Computed values

## bixbyite In2O3 (Ia-3), Ti on In's site next to interstitial O, charge 0, spin 1/2, on the In site with 6 O at a mean 2.19 Å, about C1 symmetry, nucleus: In with 6 O at 2.13 to 2.21 Å, 2.15 Å from the atom with the most spin
DD-PBE0 on HSE06 geometries results
remark: this charge is never the stable one
quadrupole coupling eQVzz/h of ¹¹⁵In: 186 MHz
net spin on the atom (in its Voronoi cell): -0.005 electrons

## the reaction CHCHC(O)CHC* → CCHC(O)CHC* + H* on Ru(0001)
rev-vdW-DF2 results
remark: not checked against measurements
reaction energy (each species adsorbed separately): -0.28 eV

## amorphous solid V3Si, amorphized by a melt-quench cycle
r2SCAN on PBEsol geometries results
remark: a learned potential made the glass
rough share of the projected density of states at the Fermi level (on V): 99 %
rough share of the projected density of states at the Fermi level (on Si): 1 %

## the aqueous equilibrium C3H7NO2 ⇌ C3H6NO2⁻ + H⁺, ligand, in any protonation state: L-alaninate
r2SCAN-D4/SMD//B3LYP-D4 with no outer waters and a literature proton hydration energy results
remark: the same calculation in ωB97M-V/SMD missed its lab check; the method's mean absolute error on like measurements is 3.4 log units
pKa at 25 °C: 11.8

## a-InGaZnO (In:Ga:Zn = 10:1:1), In atom (bonded to 6 O at 2.07 to 2.43 Å), melt-quench model no. 3, without defects
LAK on r2SCAN geometries results
remark: such values missed their lab check, which had only other elements; a learned potential made the glass
quadrupole coupling C_Q of ¹¹⁵In: -198 MHz

## bond scission in SiI3CH3* giving CH3* and SiI3* on C49-TiSi2(021) terminated by Si atoms (lattice constants a < c < b)
harmonic transition-state theory on rev-vdW-DF2 results
remark: this method missed its lab check on barriers; the surface itself rearranges; an adsorbate has partly split; a lower path, on which other bonds change too, may exist; only an estimate, as no saddle converged
log10 of the backward rate constant in s⁻¹ (300 °C, per site at unit coverages): -1.2

## Ir_Ru substitutional defect in amorphous Ru72B28, average over sites
DFT (r2SCAN) results
remark: not checked against measurements; a learned potential made the glass
substitution energy (against bulk Ir and bulk Ru): -0.09 eV

## amorphous InGaZnO4 generated with a cooling rate of 3 K/ps, O atom (bonded to 2 In and 1 Zn; 3.19 Å from the defect) at interstitial H (charge -1; as H on metal; nearest metals Zn at 1.6 Å, In at 1.8 Å, In at 3.4 Å, In at 3.4 Å and Zn at 3.4 Å)
LAK on r2SCAN geometries results
remark: such values missed their lab check; a learned potential made the glass; usually not the lowest form at this charge; includes a lasting rearrangement of the glass
quadrupole coupling C_Q of ¹⁷O: 4.71 MHz

## Al3Zr (I4/mmm), Zr vacancy, D023 structure
PBEsol + transition-state theory with r2SCAN vibrations results
remark: the same calculation in r2SCAN missed its lab check on diffusion in compounds
log10 of the defect's own diffusion coefficient in cm²/s at 300 °C (in the basal plane): -30.3

## monoclinic hafnium oxide (P21/c, No. 14), O_i-Si_Hf, charge -1, spin 1/2, about C1 symmetry, nucleus: Si with 4 O at 1.63 to 1.66 Å, part of the defect, 3.09 Å from the atom with the most spin
r2SCAN on HSE06 geometries results
remark: this charge is never the stable one; the isotropic part lacks core polarization
isotropic ²⁹Si hyperfine coupling a: 7.38 MHz
axial ²⁹Si hyperfine coupling b (A∥ = a + 2b): -2.31 MHz

## an isolated pair of neutral Mn and Br atoms, lowest electronic state found, spin-unrestricted
scalar-relativistic LDA results
remark: unlike r2SCAN's
net number of unpaired spins (0.25 Å apart): 0.00
net number of unpaired spins (0.4 Å apart): 0.00
net number of unpaired spins (0.7 Å apart): 0.00
net number of unpaired spins (2 Å apart): 4

## bare (110) face of tungsten, MoOF4 adsorbed on a full inhibitor layer of acetylacetone (enol) (bound by Hacac → C5H7O2* + ½ H2; 2.7 per nm²), cell footprint 1.48 nm², gas pressure set to 10 Pa
transition-state theory on optB88-vdW//r2SCAN+rVV10 results
remark: not checked against measurements; the adsorbed precursor is ionized, so this holds only at about one per cell; with estimated vibrations
log10 of the equilibrium fractional coverage by the intact molecule, ignoring reactions (400 °C): -4.3

## gaseous Zr(NMe2)2
r2SCAN-D4//PBE0-D3(BJ) results
remark: a ground state's spin is unsure
energy of the triplet relative to the singlet: -2.6 kJ/mol

## sinoite (disilicon dinitride oxide), point defect As_N
hybrid DFT (HSE06) results
distance from the As atom to its nearest neighbour, Si (charge -2): 2.19 Å
displacement of the As atom from the lattice site (charge -2): 2.25 Å

## the Σ33 (441)[1-10] symmetric tilt grain boundary in fcc Rh
RPBE results
remark: not checked against measurements; a lower structure may exist; the cut leaves faces that lie above the crystal's plain ones; may depend on the cell's size
work of separation: 3.32 J/m²

## the aqueous conversion of [Fe(C3H2O4)(H2O)4] (octahedral, quintet, ligand bound by 2 carboxyl O) to [Fe(C3H2O4)(H2O)5] (octahedral, quintet, ligand bound by 1 carboxyl O), balanced by liquid water; ligand, in any protonation state: malonate
LC-ωPBE-D3(BJ)/SMD//B3LYP-D4 with no outer waters results
remark: not checked against measurements
standard Gibbs energy change at 25 °C: 27.3 kJ/mol